Crystal; Symmetry; System; Method; Remark; Result; measured
NiAu2Zn; Fm-3m; -; r2SCAN; -; mean atomic volume 14.6 Å^3/atom; -
Ni2B; I4/mcm; at 1.5 GPa; MS-PBEl; -; mean density of states in a window of roughly ±0.2 eV centred on E_F 0.588 states/eV per atom; -
SrPt3In2; P6/mmm; -; PBEsol; -; bulk modulus B_0 123 GPa; -
PdS2Cl6; P-1; at 1 GPa; HSE06+D3; -; "lattice parameter along the a axis 4.372 Å; unit-cell edge length b 6.615 Å; length of lattice vector c 8.068 Å; mass per unit volume 2.856 g cm⁻³; nearest-neighbor distance averaged over all atoms 2.093 Å; min. Cl–1NN distance 1.990 Å"; -
Sn2GeC5; Pm; -; HISS; -; mean atomic volume 15.5 Å^3/atom; -
La2TiNbGe2; P-4m2; +2% biaxial strain in the (001) plane, other dimensions held; r2SCAN; without LO-TO splitting; ω_max(Γ) 240 cm^-1; -
CdHgZnS3; Pmm2; -; Stillinger-Weber (force field); -; minimum optical phonon frequency ω_min at the Γ point (imaginary modes negative) 43.18 cm^-1; -
AlIn3PAsSb2; Cm; -; HSE06; -; formation energy per atom -0.26 eV per atom; -
Mg3Pd4Zn2; P-3m1; -; BEEF-vdW; -; mean atomic volume 16.1 Å^3/atom; -
Cs2CaI2Cl2; I4/mmm; -; HSE06; -; conduction-band effective mass 0.42 m0; -
Ba2SrCaS4; P2/m; +0.75% uniaxial strain along [100]; PBEsol; without LO-TO splitting; ω_max(Γ) 246 cm^-1; -
Sb4Se4Br3Cl; Cm; -; r²SCAN+D3(BJ); -; mean atomic volume 29.5 Å^3/atom; -
AuCu; Pm-3m; -; r²SCAN+D3(BJ)-ATM; -; formation energy per atom -0.04 eV per atom; AuCu (phase not stated): formation enthalpy = -4.46 kcal/mol (298.15 K)
HfPbSi2CGe3; Cm; -; r2SCAN; without LO-TO splitting; ω_max(Γ) 706 cm^-1; -
RuW3CN3; P-6m2; on the lattice of NbW3CN3; r2SCAN; -; "nearest-neighbor distance averaged over all atoms 2.181 Å; average of the 6 shortest interatomic distances from the Ru site 2.257 Å"; -
calcium tungstate; I41/amd; -; PBEsol; without LO-TO splitting; ω_max(Γ) 960 cm^-1; CaWO4 (scheelite, I41/a): highest zone-centre phonon = 912 cm⁻¹ (single crystal, Raman, Ag mode)
ZnSnP2; P-4m2; +1.6% biaxial strain in the (001) plane; SCAN; -; calculated minimum direct energy gap 0.754 eV; unstrained ZnSnP2 (chalcopyrite, I-42d): band gap = 1.66 eV (at Γ)
BiSbIn2O6; Pmn21; -1% uniaxial strain along [001]; PBEsol; -; calculated energy band gap 2.02 eV; -
Ba3SrCa4Sn4; Pm; -; HSE06; -; formation energy per atom -0.76 eV per atom; -
MgZnSi2P4; I-4; -; PBEsol; doubtful; "ε_∞ (isotropic average) 9.873; isotropic average of the lattice thermal conductivity tensor at 300 K 16.54 W/(m K); lattice thermal conductivity κ_⊥ (normal to c) at 300 K 16.63 W/(m K); lattice thermal conductivity parallel to c (300 K) 16.34 W/(m K); lattice thermal conductivity (κ_xx + κ_yy + κ_zz)/3 at 300 K with one isotope per element 17.02 W/(m K); zero-frequency electronic refractive index (directional average) 3.142"; -
In2GaAl3As6; C222; -; SOGGA11-X; -; calculated energy band gap 3.19 eV; -
Ta4Rh4Ga2BiSb; I-4; -; B3LYP; -; mean atomic volume 19.3 Å^3/atom; -
Au2ZnSiS4; Pmn21; -3.6% biaxial strain in the (001) plane, other dimensions held; r²SCAN+rVV10; -; calculated minimum direct energy gap 1.746 eV; -
Zr2TiC; P-6m2; -; BEEF-vdW; -; mean atomic volume 17.2 Å^3/atom; -